## a-In–Ga–Zn–O with cation ratio In:Ga:Zn = 3:2:1, O atom (bonded to 2 In, 1 Ga and 1 Zn; 2.73 Å from the defect) at interstitial H (charge +1; as a hydroxyl; nearest metals In at 2.5 Å, Zn at 2.5 Å, Zn at 2.8 Å, In at 2.9 Å and In at 3.0 Å)
DFT (r2SCAN) results
remark: such values missed their lab check; a learned potential made the glass
NQCC C_Q for ¹⁷O: 2.61 MHz
quadrupole asymmetry parameter η: 0.79

## amorphous Ga-Zn oxide (Ga:Zn = 1:5), O atom (bonded to 1 Ga and 3 Zn; 3.66 Å from the defect) at an O vacancy holding one H (charge +1; as H on metal; the missing O was bonded to 2 Ga and 1 Zn; nearest metals Ga at 1.7 Å, Zn at 2.0 Å, Ga at 2.9 Å, Zn at 3.1 Å and Ga at 3.4 Å)
DFT (r2SCAN) results
remark: such values missed their lab check; a learned potential made the glass
NQCC C_Q for ¹⁷O: -2.81 MHz
quadrupole asymmetry parameter η: 0.64

## amorphous In-Ga oxide (In:Ga = 3:1), O atom (bonded to 3 In and 1 Ga; 2.82 Å from the defect) at interstitial H (charge -1; as a hydroxyl; nearest metals Ga at 2.4 Å, In at 2.6 Å, In at 2.7 Å, In at 2.8 Å and In at 2.9 Å)
HSE06 on r2SCAN geometries results
remark: such values missed their lab check; a learned potential made the glass; metals trap two of the electrons, and in HSE06 such forms are almost never as stable as charge +1; includes a lasting rearrangement of the glass; the sign means little, as η is near 1
NQCC C_Q for ¹⁷O: -2.00 MHz

## amorphous In-Ga-Zn oxide (In:Ga:Zn = 1:4:1), O atom (bonded to 1 In and 2 Ga; 3.27 Å from the defect) at interstitial H (charge +1; as a hydroxyl; nearest metals Ga at 2.5 Å, Ga at 2.6 Å, Ga at 2.6 Å, Ga at 3.1 Å and Ga at 3.2 Å)
LAK on r2SCAN geometries results
remark: such values missed their lab check; a learned potential made the glass
NQCC C_Q for ¹⁷O: 3.79 MHz

## amorphous ternary oxide containing indium and zinc in a mole ratio of 1 to 2, O atom (bonded to 2 In and 2 Zn; 2.71 Å from the defect) at an O vacancy with one H 4.2 Å away (charge -1; as H on metal; the missing O was bonded to 2 In and 2 Zn; the metals nearest to the vacant site are In at 1.6 Å, Zn at 2.0 Å, Zn at 2.5 Å, In at 3.1 Å and Zn at 3.3 Å)
DFT (r2SCAN) results
remark: such values missed their lab check; a learned potential made the glass; it may ionize in a larger cell; metals trap two of the electrons, and in HSE06 such forms are almost never as stable as charge +1
NQCC C_Q for ¹⁷O: -0.98 MHz
quadrupole asymmetry parameter η: 0.70

## amorphous InGaZnO4, O atom (bonded to 2 In and 1 Zn; 2.74 Å from the defect) at an O vacancy (charge +2; the missing O was bonded to 2 Ga and 1 Zn; nearest metals Zn at 2.1 Å, Ga at 2.4 Å, Zn at 2.9 Å, Ga at 2.9 Å and In at 3.1 Å)
DFT (r2SCAN) results
remark: such values missed their lab check; a learned potential made the glass
NQCC C_Q for ¹⁷O: 5.66 MHz
quadrupole asymmetry parameter η: 0.19

## amorphous ternary oxide containing indium and zinc in a mole ratio of 2 to 1, O atom (bonded to 1 In and 2 Zn; 3.79 Å from the defect) at interstitial H (charge -1; as a hydroxyl; nearest metals Zn at 2.5 Å, Zn at 2.6 Å, In at 2.7 Å, In at 2.8 Å and In at 2.9 Å)
DFT (r2SCAN) results
remark: such values missed their lab check; a learned potential made the glass; metals trap two of the electrons, and in HSE06 such forms are almost never as stable as charge +1; includes a lasting rearrangement of the glass
NQCC C_Q for ¹⁷O: -2.43 MHz
quadrupole asymmetry parameter η: 0.23

## amorphous ternary oxide containing indium and gallium in a mole ratio of 1 to 5, O atom (bonded to 1 In and 2 Ga; 2.64 Å from the defect) at interstitial H (charge -1; as H on metal; nearest metals In at 1.7 Å, Ga at 2.3 Å, Ga at 2.7 Å, Ga at 2.9 Å and Ga at 3.0 Å)
LAK on r2SCAN geometries results
remark: such values missed their lab check; a learned potential made the glass; usually not the lowest form at this charge; includes a lasting rearrangement of the glass
NQCC C_Q for ¹⁷O: 5.74 MHz

## amorphous ternary oxide containing gallium and zinc in a mole ratio of 2 to 1, O atom (bonded to 2 Ga at 1.80 to 1.82 Å), quenched sample no. 8, free of defects
DFT (r2SCAN) results
remark: such values missed their lab check; a learned potential made the glass
NQCC C_Q for ¹⁷O: 5.05 MHz
quadrupole asymmetry parameter η: 0.65

## a-In–Ga–Zn–O with cation ratio In:Ga:Zn = 2:3:1, O atom (bonded to 2 Ga and 1 Zn at 1.87 to 1.98 Å), quenched sample no. 7, free of defects
HSE06 on r2SCAN geometries results
remark: such values missed their lab check; a learned potential made the glass
NQCC C_Q for ¹⁷O: 5.92 MHz

## amorphous ternary oxide containing indium and gallium in a mole ratio of 2 to 1, O atom (bonded to 3 In at 2.06 to 2.10 Å), quenched sample no. 6, free of defects
HSE06 on r2SCAN geometries results
remark: such values missed their lab check; a learned potential made the glass
NQCC C_Q for ¹⁷O: 5.34 MHz

## amorphous ternary oxide containing gallium and zinc in a mole ratio of 5 to 1, O atom (bonded to 3 Ga; 3.90 Å from the defect) at an O vacancy (charge 0; the missing O was bonded to 3 Ga; nearest metals Ga at 1.5 Å, Ga at 1.7 Å, Ga at 2.4 Å, Ga at 3.1 Å and Ga at 3.4 Å)
LAK on r2SCAN geometries results
remark: such values missed their lab check; a learned potential made the glass
NQCC C_Q for ¹⁷O: 5.90 MHz

## amorphous ternary oxide containing indium and zinc in a mole ratio of 5 to 1, O atom (bonded to 4 In; 2.79 Å from the defect) at an O vacancy (charge 0; the missing O was bonded to 3 In; nearest metals In at 1.5 Å, In at 1.9 Å, In at 2.7 Å, In at 2.8 Å and Zn at 2.9 Å)
LAK on r2SCAN geometries results
remark: such values missed their lab check; a learned potential made the glass
NQCC C_Q for ¹⁷O: 2.34 MHz

## amorphous In-Ga oxide (In:Ga = 1:2), O atom (bonded to 1 In and 3 Ga; 2.72 Å from the defect) at an O vacancy holding two H (charge 0; as two H on metals; the missing O was bonded to 2 In and 1 Ga; nearest metals Ga at 1.9 Å, Ga at 2.7 Å, In at 2.9 Å, Ga at 3.2 Å and In at 3.3 Å)
DFT (r2SCAN) results
remark: such values missed their lab check; a learned potential made the glass
NQCC C_Q for ¹⁷O: 2.84 MHz
quadrupole asymmetry parameter η: 0.56

## amorphous In-Ga-Zn oxide (In:Ga:Zn = 2:1:3), O atom (bonded to 2 In and 1 Zn; to 2 In and 2 Zn without the defect; 3.75 Å from the defect) at interstitial H (charge -1; as a hydroxyl; nearest metals Zn at 2.1 Å, Zn at 2.3 Å, Zn at 2.4 Å, In at 2.5 Å and In at 2.7 Å)
HSE06 on r2SCAN geometries results
remark: such values missed their lab check; a learned potential made the glass; the structure isn't a minimum in HSE06; metals trap two of the electrons, and in HSE06 such forms are almost never as stable as charge +1; includes a lasting rearrangement of the glass
NQCC C_Q for ¹⁷O: 4.96 MHz

## amorphous ternary oxide containing indium and gallium in a mole ratio of 1 to 1, O atom (bonded to 3 In and 1 Ga; 3.52 Å from the defect) at interstitial H (charge -1; as H on metal; nearest metals Ga at 1.5 Å, In at 2.0 Å, In at 2.8 Å, Ga at 3.1 Å and In at 3.5 Å)
LAK on r2SCAN geometries results
remark: such values missed their lab check; a learned potential made the glass; usually not the lowest form at this charge; the sign means little, as η is near 1
NQCC C_Q for ¹⁷O: 2.24 MHz

## amorphous In-Zn oxide (In:Zn = 1:1), O atom (bonded to 2 In and 2 Zn; 3.13 Å from the defect) at interstitial H (charge -1; as a hydroxyl; nearest metals In at 2.5 Å, In at 2.7 Å, In at 2.8 Å, In at 2.8 Å and In at 3.1 Å)
LAK on r2SCAN geometries results
remark: such values missed their lab check; a learned potential made the glass; it may ionize in a larger cell; metals trap two of the electrons, and in HSE06 such forms are almost never as stable as charge +1
NQCC C_Q for ¹⁷O: 1.89 MHz